Formula	Symmetry	Theory	HSE06 range of O 1s core-level binding energies over all sites [eV]
LaMoO4	C2/c	HSE06, with a core hole	0.30
titanium tin oxide Ti2Sn3O10	Cmm2, orthorhombic	HSE06, with a core hole	0.60
lanthanum cerium oxide La2Ce2O7	Fd-3m, cubic	HSE06, with a core hole	0.11
strontium titanium oxide Sr2Ti3O8	C2/m, monoclinic	HSE06, with a core hole	0.37